{"compound": "ordered RuAl0.75In2.25", "space_group": "P1", "method": "r2SCAN", "average nearest-neighbor distance around Al (CN = 2) [angstrom]": 2.559}
{"compound": "CrAl2Ga2", "space_group": "Fmmm", "method": "r2SCAN", "average nearest-neighbor distance around Al (CN = 2) [angstrom]": 2.446}
{"compound": "Al4N3As", "space_group": "Cm", "method": "r2SCAN", "average nearest-neighbor distance around Al (CN = 2) [angstrom]": 1.948}
{"compound": "Cr4AlInB4", "space_group": "C2/m", "method": "r2SCAN", "average nearest-neighbor distance around Al (CN = 2) [angstrom]": 2.358, "average nearest-neighbor distance around In (CN = 2) [angstrom]": 2.440}